pristine Ru(0001), reaction [C2H3O2]* + AlMe2(OiPr) → Me* + [C2H3O2]AlMe(OiPr)* (AlMe2(OiPr) = isopropoxodimethylaluminium) at a full inhibitor layer of acetic acid (bound by AcOH → C2H3O2* + ½ H2; 7.6 per nm²), surface cell area 1.57 nm² / r²SCAN+rVV10 / Bader net atomic charge of the reacting Ru at the saddle point: 0.17 e / Bader net atomic charge of the reacting O at the saddle point: -1.26 e / Bader net atomic charge of the reacting Al at the saddle point: 2.48 e / Bader net atomic charge of the reacting C at the saddle point: -0.46 e